r2SCAN+rVV10 gives tetrakis(ethylmethylamido)hafnium adsorbed on β-Si3N4(0001) (surface coverage per nm²: 6.0 Cl, 6.0 NH) (A = 1.50 nm² per cell) a closest H···Cl contact, H of the molecule to Cl of the surface of 2.83 Å and an adsorbate net charge from Bader analysis of 0.01 e.

transition-state theory on optB88-vdW//r2SCAN+rVV10 predicts that the reaction C8H17S* → C8H17* + S* at a full inhibitor layer of 1-octanethiol (bound by OctSH → C8H17S* + ½ H2; 6.1 per nm²) on clean W(110) surface (A = 1.48 nm² per cell) (remark: r2SCAN+rVV10 missed its lab check on layers' densities and losses; with estimated vibrations) has an activation energy of the forward reaction from the local Arrhenius slope at 250 °C of 0.59 eV, a log10 of the first-order rate constant of the forward reaction in s⁻¹ at 250 °C of 7.4 and a log10 of the one-way (forward) rate per site in s⁻¹ at 250 °C, with no reverse reaction of 7.4.

transition-state theory on rev-vdW-DF2//r2SCAN+rVV10 predicts that the reaction O-H* + Cu(hfac)2 → O-Cu(hfac)* + Hhfac (Cu(hfac)2 = bis(hexafluoroacetylacetonato)copper) at a full inhibitor layer of (dimethylamino)trimethylsilane (bound by SiMe3(NMe2) + H* → SiC3H9* + C2H7N; 2.8 per nm²) on amorphous SiO2 with 4.1 OH per nm² (1.45 nm² cell, gas at 10 Pa) (remark: not checked against measurements; one patch of a glass that a learned potential made; the slab has a lower form; with estimated vibrations) has a log10 of the reverse rate constant in s⁻¹ at 250 °C of 11.5 and a log10 γ (γ = reaction probability per collision) at 250 °C of -22.1.

transition-state theory on r2SCAN+rVV10 predicts that the reaction Ru(chd)(CO)3 → Ru(chd)(CO)2* + CO* (Ru(chd)(CO)3 = tricarbonyl(1,3-cyclohexadiene)ruthenium) at a full inhibitor layer of ethanol (bound by EtOH → C2H5O* + ½ H2; 6.7 per nm²), less one molecule per cell, on pristine TiN(100) (1.78 nm² periodic slab, gas held at 10 Pa) (remark: not checked against measurements; an unconfirmed saddle; with estimated vibrations) has an E_a(from adsorbed state, 250 °C) in the Arrhenius rate law of 1.51 eV, a log10 of the pre-exponential factor for the reaction from the adsorbed state in s⁻¹ at 250 °C of 11.3, a log10[k(250 °C)/s⁻¹] for the adsorbed precursor state reacting of -3.2, a log10 of the reverse rate constant in s⁻¹ at 250 °C of 9.6 and a log10 of the one-way (forward) rate per site in s⁻¹ at 250 °C, with no reverse reaction of -11.3.

optB88-vdW//r2SCAN+rVV10 predicts that bis(ethylcyclopentadienyl)ruthenium adsorbed on a full inhibitor layer of chlorotrimethylsilane (bound by SiMe3Cl → SiC3H8Cl* + ½ H2; 2.5 per nm²) on clean Ru(0001) surface (A = 1.57 nm² per cell) (remark: not checked against measurements) has a molecular ΔE_ads (negative for binding) of -0.80 eV.

ωB97M-V//r2SCAN+rVV10 predicts that bis(ethylcyclopentadienyl)ruthenium adsorbed on a full inhibitor layer of aniline (bound by aniline + OH* → C6H6N* + H2O; 3.3 per nm²) on hydroxylated hexagonal La2O3(0001) (10.0 OH/nm²) (A = 1.20 nm² per cell) (remark: not checked against measurements; the slab has a lower form; the surface has many forms, and lower ones may exist) has a molecular ΔE_ads (negative for binding) of -0.92 eV.

transition-state theory on optB88-vdW//r2SCAN+rVV10 gives H2 adsorbed on amorphous HfO2 with 6.7 OH per nm², carrying the product of Ru(tmm)(CO)3 → Ru(tmm)(CO)2* + CO (1.19 nm² cell, gas at 10 Pa) (remark: not checked against measurements; one patch of a glass that a learned potential made) a lg θ_eq for molecular adsorption at 250 °C, with no reactions considered of -7.2.

transition-state theory on rev-vdW-DF2//r2SCAN+rVV10 predicts that the reaction O-H* + HfCl4 → O-HfCl3* + HCl at a full inhibitor layer of butylphosphonic acid (bound by BuPO3H2 + OH* → PC4H10O3* + H2O; 1.4 per nm²) on OH-terminated a-WO3 (4.1 OH/nm²) as a model for tungsten native oxide (1.46 nm² periodic slab, gas held at 10 Pa) (remark: not checked against measurements; one patch of a glass that a learned potential made; with estimated vibrations) has a log10[k(250 °C)/s⁻¹] for the adsorbed precursor state reacting of 5.8.

transition-state theory on r2SCAN+rVV10 gives the reaction Ru(tmm)(CO)3 → Ru(CO)3* + tmm* (Ru(tmm)(CO)3 = tricarbonyl(trimethylenemethane)ruthenium) at a full inhibitor layer of 1,2,4-triazole (bound by triazole → C2H2N3* + ½ H2; 5.4 per nm²) on clean Cu(111) surface (1.48 nm² periodic slab, gas held at 10 Pa) (remark: not checked against measurements; a lower path may exist; from a constrained structure, not a true saddle; the final products' energy is unknown; the inhibitors move aside, over an unknown barrier; with estimated vibrations) a log10 of the site-normalized net reaction rate in s⁻¹ at 150 °C, with competing channels neglected of -22.9, a log10 of the site-normalized net reaction rate in s⁻¹ at 250 °C, with competing channels neglected of -18.6 and a log10 of the site-normalized net reaction rate in s⁻¹ at 350 °C, with competing channels neglected of -15.7.

transition-state theory on ωB97M-V//r2SCAN+rVV10 gives the reaction Hf(MeCp)2Me(OMe) → Hf(MeCp)2(OMe)* + Me* (opening one of the surface's Si-Si bonds; Hf(MeCp)2Me(OMe) = methoxo(methyl)bis(methylcyclopentadienyl)hafnium) on Si(100)-(2×1), with one H on each dimer atom (1.18 nm² cell, gas at 10 Pa) (remark: r2SCAN+rVV10 missed its lab check on sticking probabilities; from a constrained structure, not a true saddle; the product can fall back, so it assumes a further step that takes 1 s; with estimated vibrations) a log10 of the site-normalized net reaction rate in s⁻¹ at 150 °C, with competing channels neglected of -12.6, a log10 of the site-normalized net reaction rate in s⁻¹ at 250 °C, with competing channels neglected of -10.9, a log10 of the site-normalized net reaction rate in s⁻¹ at 350 °C, with competing channels neglected of -10.1 and a log10 of the site-normalized net reaction rate in s⁻¹ at 450 °C, with competing channels neglected of -10.9.

optB88-vdW//r2SCAN+rVV10 predicts that bis(tert-butylimido)bis(dimethylamido)molybdenum adsorbed on a full inhibitor layer of acetic acid (bound by AcOH + OH* → C2H3O2* + H2O; 5.4 per nm²), less one molecule per cell, on amorphous Al2O3 with 7.2×10¹⁴ OH/cm² (A = 1.11 nm² per cell) (remark: not checked against measurements; crowded by its periodic images; one patch of a glass that a learned potential made; the reference layer relaxed to a lower form; the slab has a lower form) has a molecular ΔE_ads (negative for binding) of -1.52 eV.

transition-state theory on r2SCAN+rVV10 predicts that the reaction MoCl5 → MoCl4* + Cl* at a full inhibitor layer of bis(dimethylamino)dimethylsilane (bound by SiMe2(NMe2)2 + H* → SiC4H12N* + C2H7N; 2.0 per nm²) on amorphous MoO3 with 4.1 OH per nm² (a model of molybdenum's native oxide) (1.46 nm² cell, gas at 10 Pa) (remark: not checked against measurements; a product has no bond to the surface, and might desorb; a structure isn't fully relaxed; a surface atom is drawn up, over an unknown barrier; an unconfirmed saddle; one patch of a glass that a learned potential made; the product can fall back, so it assumes a further step that takes 1 s; with estimated vibrations) has a log10 of the site-normalized net reaction rate in s⁻¹ at 250 °C, with competing channels neglected of -1.2, a log10 of the site-normalized net reaction rate in s⁻¹ at 400 °C, with competing channels neglected of -4.2 and a log10 of the site-normalized net reaction rate in s⁻¹ at 550 °C, with competing channels neglected of -6.0.

optB88-vdW//r2SCAN+rVV10 gives the reaction MoO2Cl2 → MoO2Cl* + Cl* at a full inhibitor layer of benzenethiol (bound by PhSH → C6H5S* + ½ H2; 2.0 per nm²) on clean Mo(110) surface (A = 1.54 nm² per cell) (remark: not checked against measurements; the inhibitors move aside, over an unknown barrier) a saddle-point energy relative to the isolated reactants of -1.63 eV, a reaction barrier from the adsorbed state of 0.42 eV and a ΔE_r for forming the adsorbed products from the non-interacting reactants of -2.81 eV.

rev-vdW-DF2//r2SCAN+rVV10 gives a full inhibitor layer of aniline (bound by aniline → C6H6N* + H*, opening a bond of the surface) on Si0.5Ge0.5(100), with OH on each dimer's Si and H on its Ge, on alternate sides of the row (1.22 nm² cell, 3.3 molecules per nm²) (remark: r2SCAN+rVV10 missed its lab check on layers' densities and losses; this layer may not form) a mean reaction energy per molecule of -0.47 eV.

transition-state theory on rev-vdW-DF2//r2SCAN+rVV10 (no better than guessing on published processes) predicts that the initial uptake of (1-ethyl-1,4-cyclohexadiene)(ethylbenzene)ruthenium with no inhibitor on bare Ru(0001) surface relative to amorphous Ta2O5 with 4.7 OH nm⁻² (gas-phase precursor at a pressure of 10 Pa) (remark: this method missed its lab check on sticking probabilities; first steps on ideal surfaces, not a film's selectivity; one patch of a glass that a learned potential made; the limits are for a further step that takes 1 s or no time; the slab has a lower form; this approach missed its lab check on selectivity; uptake on Ru(0001) may be too high; uptake on Ta2O5 is rough) has an upper limit of the log10 uptake-rate ratio Ru(0001)/Ta2O5 at 150 °C of 11.6, an upper limit of the log10 uptake-rate ratio Ru(0001)/Ta2O5 at 250 °C of 10.4 and an upper limit of the log10 uptake-rate ratio Ru(0001)/Ta2O5 at 350 °C of 9.5.